DFT results

tetragonal Mn₃FeN₄ in I4̄2m, tetragonal
functional: r2SCAN meta-GGA
unscreened plasma energy of free electrons: 1.69 eV
least unscreened plasma energy over polarisations: 1.36 eV
lowest plasmon: 9.83 eV
sunlight absorbed by an opaque piece: 50 %
daylight through a 10 nm film: 26 %
width of hyperbolic range: 0.00 eV

tetragonal BaZn₂GeSi in I4mm, tetragonal
functional: r2SCAN meta-GGA
unscreened plasma energy of free electrons: 3.63 eV
least unscreened plasma energy over polarisations: 2.88 eV
lowest plasmon: 12.85 eV
sunlight absorbed by an opaque piece: 48 %
daylight through a 10 nm film: 20 %
width of hyperbolic range: 0.00 eV